Simulation summary

compound & theory & result \\
\hline
cubic TiW(110) [bcc (110)]/C15 ZrW₂(110) interface & r²SCAN+rVV10 & work of separation (WoS) 4.87 J m-2; shortest nearest-neighbour distance across the interface 2.66 Å; work function of TiW minus that of ZrW₂ 0.607 eV \\
cubic BaSnO₃(100) with an orthorhombic YCuS₂(100) overlayer & r²SCAN+rVV10 with HSE06 band edges & valence-band edge of YCuS₂ above that of BaSnO₃ 2.48 eV; conduction-band edge of YCuS₂ above that of BaSnO₃ 2.55 eV \\